## Hg2SeTe [P-4m2], Sb substituting for Se, 1 in 8
r²SCAN results
ΔE_sub: 1.11 eV

## Sr2Ir4ZnSn3 [P-4m2]
r2SCAN+D3(BJ)-ATM results
density of states within about 0.4 eV of the Fermi energy: 0.393 states/eV per atom